DFT results

Q: What does GGA-PBEsol give for BGa2P3 (Cmc2_1, #36)?
A: The ΔHf is -0.3 eV atom⁻¹.

Task: estimate the GGA-PBEsol result for Mg3S2Te2Zn (Pmm2, #25).
Answer: ΔHf -0.9 eV atom⁻¹

Q: What does HSE give for FeGeK2Te4 (I-42m, #121) (remark: doubtful: the cell isn't fully relaxed)?
A: The ΔHf is -0.6 eV atom⁻¹.

Task: estimate the PET-OMat-S (machine-learned potential) result for As3Ga4In2Sb3 (P3m1, #156).
Answer: ΔHf -0.2 eV atom⁻¹

Q: What does GGA-PBEsol give for lithium hexafluoroarsenate (C2/m, #12)?
A: The ΔHf is -2.4 eV atom⁻¹.

Q: What does PET-OMAD-S (machine-learned potential) give for AlGa2N5Tl2 (R3m, #160)?
A: The ΔHf is -0.1 eV atom⁻¹.

Task: estimate the GGA-PBEsol result for GaHf2Ni (P4/mmm, #123).
Answer: ΔHf -0.4 eV atom⁻¹

Q: What does GGA-PBEsol give for CHf2O (P4/nmm, #129)?
A: The ΔHf is -1.7 eV atom⁻¹.